DFT results

[r2SCAN] W4TcSiB2 (space group I4/mcm): width of the hyperbolic range of photon energy = 0.00 eV, chroma C* = 14, lightness L* = 83, redness a* = 5, yellowness b* = 13, least plasma energy over polarisations = 4.55 eV
[r2SCAN] CaMgIn4Sn2 (space group P4/mmm): width of the hyperbolic range of photon energy = 0.00 eV, chroma C* = 1, lightness L* = 92, redness a* = 1, yellowness b* = 1, least plasma energy over polarisations = 7.43 eV
[r2SCAN] 1T-TaS2: width of the hyperbolic range of photon energy = 0.29 eV, chroma C* = 22, lightness L* = 71, redness a* = -3, yellowness b* = 21, least plasma energy over polarisations = 2.17 eV
[r2SCAN] ThGe2 (space group Cmcm): width of the hyperbolic range of photon energy = 0.00 eV, chroma C* = 1, lightness L* = 77, redness a* = 0.00, yellowness b* = 1, least plasma energy over polarisations = 2.00 eV
[r2SCAN] SrLuPt2P2 (space group P-3m1): width of the hyperbolic range of photon energy = 0.50 eV, chroma C* = 12, lightness L* = 72, redness a* = 2, yellowness b* = 12, least plasma energy over polarisations = 0.51 eV
[r2SCAN] Pd2SnTe6 (space group P-3m1): width of the hyperbolic range of photon energy = 0.00 eV, chroma C* = 5, lightness L* = 88, redness a* = -1, yellowness b* = 5, least plasma energy over polarisations = 3.55 eV
[r2SCAN+rVV10] Ta2SiCS4 (space group P-3m1): width of the hyperbolic range of photon energy = 0.00 eV, chroma C* = 6, lightness L* = 64, redness a* = -4, yellowness b* = 4, share of sunlight that a flat surface absorbs = 68 %
[r2SCAN+rVV10] Ni6SnSe2 (space group I-4m2): width of the hyperbolic range of photon energy = 0.00 eV, chroma C* = 10, lightness L* = 82, redness a* = 0.00, yellowness b* = 10, least plasma energy over polarisations = 2.45 eV
[r2SCAN] PdPb2 (space group I4/mcm): width of the hyperbolic range of photon energy = 0.00 eV, chroma C* = 4, lightness L* = 85, redness a* = 0.00, yellowness b* = 4, least plasma energy over polarisations = 5.58 eV
[r2SCAN] LiGaAl (space group I4mm): width of the hyperbolic range of photon energy = 0.00 eV, chroma C* = 5, lightness L* = 88, redness a* = 0.00, yellowness b* = -5, least plasma energy over polarisations = 5.48 eV
[r2SCAN] α-TiNI (space group Pmmn): width of the hyperbolic range of photon energy = 0.00 eV, chroma C* = 3, lightness L* = 65, redness a* = 2, yellowness b* = -3, share of sunlight that a flat surface absorbs = 68 %
[r2SCAN+rVV10] HgTe (space group Pm-3m): width of the hyperbolic range of photon energy = 0.00 eV, chroma C* = 9, lightness L* = 80, redness a* = -9, yellowness b* = 3, least plasma energy over polarisations = 7.71 eV
[r2SCAN] YCdSn3P5 (space group R3m): width of the hyperbolic range of photon energy = 0.02 eV, chroma C* = 4, lightness L* = 76, redness a* = 4, yellowness b* = -2, least plasma energy over polarisations = 1.83 eV
[r2SCAN] CaTl2Pb (space group P3121): width of the hyperbolic range of photon energy = 0.00 eV, chroma C* = 2, lightness L* = 92, redness a* = 0.00, yellowness b* = 2, least plasma energy over polarisations = 5.13 eV
[r2SCAN+rVV10] MgRh6P4 (space group P-6m2): width of the hyperbolic range of photon energy = 0.00 eV, chroma C* = 3, lightness L* = 73, redness a* = 3, yellowness b* = -1, share of sunlight that a flat surface absorbs = 49 %
[r2SCAN+rVV10] Ta3SiC2S4 (space group P-3m1): width of the hyperbolic range of photon energy = 0.89 eV, chroma C* = 15, lightness L* = 70, redness a* = 13, yellowness b* = 8, least plasma energy over polarisations = 0.17 eV
[r2SCAN+rVV10] Y2TlC (space group P63/mmc): width of the hyperbolic range of photon energy = 0.30 eV, chroma C* = 9, lightness L* = 73, redness a* = 1, yellowness b* = 9, least plasma energy over polarisations = 0.76 eV
[r2SCAN] Li2Mg2In (space group I4/m): width of the hyperbolic range of photon energy = 0.00 eV, chroma C* = 2, lightness L* = 90, redness a* = -1, yellowness b* = 1, least plasma energy over polarisations = 4.74 eV
[r2SCAN] Pb2NbMoS4 (space group P-6m2): width of the hyperbolic range of photon energy = 0.68 eV, chroma C* = 4, lightness L* = 72, redness a* = -2, yellowness b* = -3, least plasma energy over polarisations = 1.25 eV
[r2SCAN] Cu2Al3 (space group P-3m1): width of the hyperbolic range of photon energy = 0.00 eV, chroma C* = 2, lightness L* = 81, redness a* = 1, yellowness b* = -2, least plasma energy over polarisations = 5.80 eV
[r2SCAN+rVV10] CaPtSn (space group Pnma): width of the hyperbolic range of photon energy = 0.00 eV, chroma C* = 14, lightness L* = 73, redness a* = 12, yellowness b* = 6, least plasma energy over polarisations = 3.15 eV
[r2SCAN] SrCa2In2Ge (space group Cmcm): width of the hyperbolic range of photon energy = 0.57 eV, chroma C* = 1, lightness L* = 74, redness a* = 1, yellowness b* = -1, least plasma energy over polarisations = 1.34 eV
[r2SCAN] AcCuO3 (space group Pm-3m): width of the hyperbolic range of photon energy = 0.00 eV, chroma C* = 10, lightness L* = 70, redness a* = 5, yellowness b* = 8, share of sunlight that a flat surface absorbs = 51 %
[r2SCAN] In2TaMoS4 (space group P-6m2): width of the hyperbolic range of photon energy = 0.16 eV, chroma C* = 6, lightness L* = 67, redness a* = 1, yellowness b* = -6, least plasma energy over polarisations = 0.46 eV
[r2SCAN] CaAuCd (space group Pnma): width of the hyperbolic range of photon energy = 0.00 eV, chroma C* = 5, lightness L* = 83, redness a* = -4, yellowness b* = -1, least plasma energy over polarisations = 4.20 eV
[r2SCAN] MgPt4In4 (space group R-3m): width of the hyperbolic range of photon energy = 0.00 eV, chroma C* = 16, lightness L* = 82, redness a* = 3, yellowness b* = 15, least plasma energy over polarisations = 4.57 eV
[r2SCAN] NaBa3Bi4O12 (space group Im-3m): width of the hyperbolic range of photon energy = 0.00 eV, least plasma energy over polarisations = 3.94 eV, plasmonic quality −ε1/ε2 at 633 nm = 0.00, contrast of the reflectance between polarisations at 633 nm = 0 points, ratio of the second-greatest to the greatest of the three principal plasma energies = 1, mean ε2 of the transitions between bands from 800 to 2500 nm = 0.6
[r2SCAN] Cr2AlB2 MAB phase: width of the hyperbolic range of photon energy = 0.03 eV, chroma C* = 7, lightness L* = 79, redness a* = -1, yellowness b* = 7, least plasma energy over polarisations = 1.09 eV
[r2SCAN] CaNiIn4 (space group Cmcm): width of the hyperbolic range of photon energy = 0.00 eV, chroma C* = 2, lightness L* = 84, redness a* = 1, yellowness b* = 2, least plasma energy over polarisations = 4.20 eV
[r2SCAN] CaAgCd (space group Pnma): width of the hyperbolic range of photon energy = 0.00 eV, chroma C* = 2, lightness L* = 89, redness a* = 0.00, yellowness b* = 2, least plasma energy over polarisations = 4.44 eV
[r2SCAN] SrCuGa (space group P63/mmc): width of the hyperbolic range of photon energy = 0.00 eV, chroma C* = 5, lightness L* = 85, redness a* = -1, yellowness b* = 5, least plasma energy over polarisations = 4.58 eV
[r2SCAN] Sr2PbSi2 (space group Cmmm): width of the hyperbolic range of photon energy = 0.00 eV, chroma C* = 5, lightness L* = 68, redness a* = 0.00, yellowness b* = -5, least plasma energy over polarisations = 3.56 eV